According to DFT-r2SCAN, Ce2Se2BrCl (P-4m2) (+1% axial strain in the [001] direction) has a theoretical bandgap energy of 0.00 eV.
At the PET-OMAD-S (machine-learned potential) level, La2AsSb (Imma) shows a formation enthalpy of -1.20 eV per atom.